First-principles data

an isolated pair of neutral Tc and Hf atoms (lowest electronic state found) was studied in scalar-relativistic r²SCAN, where its energy of the next electron configuration found above the lowest (0.8 Å apart) equals 0.77 eV, its energy of the next electron configuration found above the lowest (1.8 Å apart) equals 0.18 eV and its energy of the next electron configuration found above the lowest (2 Å apart) equals 0.92 eV.